We ran strained cells' levels (r²SCAN, without spin-orbit coupling) on In₂MoO₆ in P4₂/mnm, #136 and found that its deformation potential Ξ of the conduction band is 1.8 eV.